- gold nickel selenide AuNi5Se8 in F-43m, no. 216, neutral vacancy on the Se sublattice (V_{Se}) (next to 4 Ni), 28-atom cell: AM05 density of states within about 0.4 eV of the Fermi level 0.611 states/eV per atom
- Na2TiTeO6 in R3, no. 146: MACE-MPA-0 (machine-learned potential) formation energy -2.11 eV per atom
- TiNb14Al intermetallic in P4/mmm, no. 123, neutral vacancy on the Nb sublattice (V_{Nb}) (site 3 of 5), 32-atom cell: r2SCAN mean outward shift of the defect site's first shell of neighbours -0.120 Å, largest shift of a host atom 0.121 Å
- BaYPd2Ga2 intermetallic in P-3m1, no. 164: r2SCAN volume 23.5 Å³ per atom